formula & symmetry & system & theory & work function [eV] \\
\hline
IrCoAl$_2$ & #225 & (110) slab, 4.1 Å film & DFT (LDA) & 4.97 \\